Computed values

- MoWGeSi3 [P4mm], (110) face, 6.9-Å-thick slab: PBE work function Φ 4.31 eV
- Ni2CoFe [Pmmm], (110) face, 6.0-Å-thick slab: PBEsol work function Φ 5.21 eV
- Fe4CoMnO8 [F-43m]: MACE-MPA-0 (machine-learned potential) transverse wave speed cT in a polycrystalline solid 3.533 km s⁻¹, θD from elastic constants 521.1 K
- CsRbSn4Cl5Br5 [P1]: PBEsol (remark: doubtful) electron band mass 0.46 mₑ